r²SCAN gives amorphous Zr₀.₄₂Al₀.₂₃Hf₀.₁₈Si₀.₁₇O₁.₈₈₅ (remark: a learned potential made the glass) a DC dielectric constant of 15.4.
r2SCAN with HSE06's shift gives amorphous Ag25Ga25Se50 (remark: a learned potential made the glass) a n(1550 nm) of 2.731.
r2SCAN with HSE06's shift predicts that amorphous Al₀.₅₆Si₀.₃P₀.₁₄O₁.₇₉ (remark: a learned potential made the glass) has a calculated E_Tauc of 6.32 eV and a n(633 nm) of 1.561.
r²SCAN predicts that amorphous HfAlOxNy (Hf:Al = 59:41, O:N = 83:17) (remark: a learned potential made the glass) has a DC dielectric constant of 16.9.
r²SCAN predicts that amorphous Hf57Si35Sr8 oxide (remark: a learned potential made the glass) has a DC dielectric constant of 12.3.
r²SCAN gives amorphous Ta42Hf39Al19 oxide (remark: a learned potential made the glass) a DC dielectric constant of 15.5.
r2SCAN with HSE06's shift predicts that amorphous Ge₀.₂₇Si₀.₂₂Te₀.₂₄Se₀.₂₇ (remark: a learned potential made the glass; this method failed a lab check: Tauc gap, between like materials) has a calculated E_Tauc of 1.03 eV.
r2SCAN with HSE06's shift gives amorphous In₀.₃₉Ga₀.₂₉Zn₀.₁₉Sn₀.₁₃O₁.₄₇ (remark: a learned potential made the glass) a n(633 nm) of 2.064.
r2SCAN with HSE06's shift gives amorphous Si93Zr7 oxynitride with 65% N (remark: a learned potential made the glass) a calculated E_Tauc of 3.83 eV and a n(633 nm) of 1.920.
r2SCAN+rVV10 gives amorphous Hf91Al9 oxynitride with 23% N (remark: a learned potential made the glass) a mass density (ρ) of 9.273 g/cm³, a Young's modulus of elasticity of 146 GPa, a cation coordination number (mean) of 5.97, an average nearest-neighbor bond length of 2.100 Å and an E_form of -3.18 eV/atom.
r2SCAN+rVV10 gives amorphous Ti₀.₉₁Hf₀.₀₉O₂ (remark: a learned potential made the glass) a mass density (ρ) of 4.452 g/cm³, a Young's modulus of elasticity of 118 GPa, a cation coordination number (mean) of 5.80, an average nearest-neighbor bond length of 1.959 Å and an E_form of -3.33 eV/atom.
r²SCAN gives amorphous Co64Fe20Nb10B6 (remark: a learned potential made the glass) a mass density (ρ) of 8.468 g/cm³, an average atomic coordination of 12.5, an average nearest-neighbor bond length of 2.544 Å and an E_form of 0.0662 eV/atom.
r2SCAN with HSE06's shift predicts that amorphous Ge₀.₂₇As₀.₂₆Te₀.₃₅S₀.₁₂ (remark: a learned potential made the glass; this method failed a lab check: Tauc gap, between like materials) has a calculated E_Tauc of 0.763 eV.
r2SCAN+rVV10 predicts that amorphous In₀.₆₈W₀.₁₇Zn₀.₁₅O₁.₆₈ (remark: a learned potential made the glass) has a mass density (ρ) of 6.865 g/cm³, a Young's modulus of elasticity of 99.4 GPa, a cation coordination number (mean) of 5.49, an average nearest-neighbor bond length of 2.097 Å and an E_form of -1.88 eV/atom.
r2SCAN+rVV10 predicts that amorphous Ge₀.₂₃Sb₀.₂₈P₀.₁₄Te₀.₃₅ (remark: a learned potential made the glass) has a mass density (ρ) of 5.510 g/cm³, a Young's modulus of elasticity of 30.3 GPa, an average atomic coordination of 2.99, an average nearest-neighbor bond length of 2.701 Å and an E_form of 0.0769 eV/atom.
r²SCAN gives amorphous Si84Ti16 oxide (remark: a learned potential made the glass) a DC dielectric constant of 4.52.